[r2SCAN] BaPdSn in P21/c, monoclinic: barium electric field gradient (Vzz) = -4.28 ×10²¹ V/m², asymmetry parameter of the electric field gradient at Ba = 0.71, size of the Ba NMR quadrupolar coupling CQ = 24.4 MHz, Ba NQR frequency ν_NQR (highest line) = 13.2 MHz, palladium electric field gradient (Vzz) = 13.3 ×10²¹ V/m², asymmetry parameter of the electric field gradient at Pd = 0.31